Calculated properties

formula; space group; method; iron 3d occupation number per atom; occupied Fe 3d band centre relative to E_F [eV]; rhodium 4d occupation number per atom; occupied Rh 4d band centre relative to E_F [eV]; iridium 5d occupation number per atom; occupied Ir 5d band centre relative to E_F [eV]
Fe₃Rh₄Ir; Pmma; r2SCAN meta-GGA; 6.5; -3.54; 8.3; -3.00; 7.9; -3.53